Computed values

compound; space group; system; theory; remark; result
gallium antimonide; #216; O_Sb at the Sb core of the 30° Shockley partial dislocation, Burgers vector 1/6⟨112⟩, line along ⟨110⟩, glide plane (111), core structure: glide set, with its core atoms paired along the line, one defect per 17.3 Å of line; HSE06 on r²SCAN geometries; "the same calculation in r2SCAN missed its lab check in Si; includes the potential of a charged line, which depends on the cell; an electronic state is unsure"; binding energy to the dislocation (positive if they attract, charge -1) 1.49 eV
ruthenium aluminide; #221; single additional Al atom, on a Ru site, having kicked out the Ru atom; PBEsol + defect scattering theory; "not checked against measurements; may not be converged with the cell's size; less reliable, as a host atom has left its site; may depend on the cell's size"; residual resistivity in the dilute limit 21.3 μΩ cm per at.%
amorphous oxide of Ga and Zn in the atomic ratio 1:1; -; Ga atom (bonded to 4 O at 1.79 to 1.96 Å), quenched structure 3, no defects; r²SCAN with semicore states; "such values missed their lab check; a learned potential made the glass"; quadrupole coupling C_Q of ⁷¹Ga 25.0 MHz
amorphous SiCN:H with a hydrogen content of 21 at.% (simulation cell Si46N32C26H28); -; reaction Si-N + H2 → Si-H + H-N of one molecule with one Si-N bond, one site selected as typical, initial bond length 1.74 Å, attacked Si linked to 2 N and 2 C, leaving-group N to 3 Si at 90° and 129° to the bond being broken; PBE0-D3(BJ) on r²SCAN+rVV10 geometries; "not checked against measurements; the glass is a bond-switching model; this glass's gap and easiest reactions may be those of defects"; energy of the molecule beside the bond before it reacts (relative to the free gas and the empty glass) 1.36 eV